| formula | space group | functional | result |
|---|---|---|---|
| Re3Si | R-3c | PBEsol | mean atomic volume 15 Å³ per atom |
| Pr2Cd3Sb4 | P-3m1 | r2SCAN+rVV10 | density ρ 6.62 g/cm³; energy above the convex hull of competing phases 42 meV/atom; density of states at the Fermi level 0.03 per eV per atom |
| (112) Hf3Fe6H8 surface | I41/a | r2SCAN | E_surf 1.6 J m⁻² |
| Cu2FeRh3O7 | P-1 | r2SCAN+U | largest atomic magnetic moment 3.72 Bohr magnetons; volume magnetization μ0M 0.00 T; energy of the lowest non-ferromagnetic order relative to the ferromagnetic state -143 meV per magnetic atom |
| V3Mn3C4 | C2/m | r2SCAN | mean atomic volume 10 Å³ per atom |
| CaRuO5 | P21/c | r2SCAN | magnetic moment per atom 0.0 μ_B/atom |
| Ta7Si | P63/mmc | r2SCAN | magnetic moment per atom 0.0 μ_B/atom |
| In2Ta2O5 | Cmcm | r2SCAN | mean atomic volume 18 Å³ per atom |